We ran DFT-HSE06 on SrCuIn3 [I4mm] (remark: doubtful: it includes the strain energy of another functional's geometry) and found that its formation energy is -0.3 eV/atom.